crystal  system  functional  remark  energy difference from the AbbA BaaB stacking [meV per unit cell]  distance from the top atomic plane of the lower layer to the bottom atomic plane of the upper layer [angstrom]
bilayer of GaSe-type In2SSe (Se-In-In-S from the bottom) on GaSe-type In2SSe (S-In-In-Se from the bottom) with its upper layer shifted 1/6 of the cell's long diagonal from AbbA AccA stacking  sites lettered from the bottom, anions in capitals, AbbA BaaB is at 1/3  r2SCAN+rVV10  not checked against measurements  49.21  3.553
antiparallel bilayer of GaSe-type GaTe midway between AbbA BaaB and AbbA CbbC stacking  sites labeled bottom to top, uppercase for anions and lowercase for cations  DFT-LDA  not checked against measurements  20.53  3.462